[r²SCAN] Pt3In2Bi in Cmcm, orthorhombic: R(450 nm) = 53 %, R(550 nm) = 56 %, R(633 nm) = 60 %, R(650 nm) = 61 %
[r²SCAN] ScIr3Ge7 in R-3c, rhombohedral: R(450 nm) = 50 %, R(550 nm) = 50 %, R(633 nm) = 52 %, R(650 nm) = 52 %
[r²SCAN] TaNb5Sn2 in P-4m2: R(450 nm) = 53 %, R(550 nm) = 55 %, R(633 nm) = 56 %, R(650 nm) = 57 %
[r²SCAN] Nb2V2W3 in C2/m, monoclinic: R(450 nm) = 56 %, R(550 nm) = 56 %, R(633 nm) = 59 %, R(650 nm) = 60 %
[r²SCAN] TaPd12Ga3 in P4/mmm, tetragonal: R(450 nm) = 58 %, R(550 nm) = 65 %, R(633 nm) = 65 %, R(650 nm) = 64 %
[r²SCAN] sillenite-type Bi12AlO20: R(450 nm) = 20 %, R(550 nm) = 18 %, R(633 nm) = 16 %, R(650 nm) = 16 %
[r2SCAN+rVV10] SbSe in C2/m, monoclinic: R(450 nm) = 45 %, R(550 nm) = 43 %, R(633 nm) = 41 %, R(650 nm) = 40 %
[r²SCAN] SmMgIn in P-62m, hexagonal: R(450 nm) = 51 %, R(550 nm) = 62 %, R(633 nm) = 58 %, R(650 nm) = 58 %
[r²SCAN] YMgRhIr in F-43m: R(450 nm) = 48 %, R(550 nm) = 55 %, R(633 nm) = 63 %, R(650 nm) = 64 %
[r2SCAN+rVV10] Sr6As3O2 in I4/mmm: R(450 nm) = 21 %, R(550 nm) = 16 %, R(633 nm) = 14 %, R(650 nm) = 14 %
[r²SCAN] Nb3W2Mo in Cmmm, orthorhombic: R(450 nm) = 55 %, R(550 nm) = 53 %, R(633 nm) = 58 %, R(650 nm) = 59 %
[r²SCAN] Ra2Yb(BO3)2 in C2/m, monoclinic: R(450 nm) = 8 %, R(550 nm) = 9 %, R(633 nm) = 11 %, R(650 nm) = 11 %